Calculated properties

formula, space group, system, theory, result
orthorhombic Cs₂Ag₂ZnHgSe₄, "C222, #21", -, r2SCAN, V/N 28 Å3/atom
tetragonal Sc₂AgIn, "P4/mmm, #123", at 1 GPa, HSE06, theoretical energy gap 0.0 eV
CoPd7, Fm-3m, -, SOGGA, theoretical energy gap 0.0 eV
monoclinic Sn₂SO₂, "Cm, #8", -, rVV10, V/N 20 Å3/atom